Simulation summary

Calculations on calcium disulfide [No. 15] with r2SCAN yield a low-frequency dielectric constant of 10.9.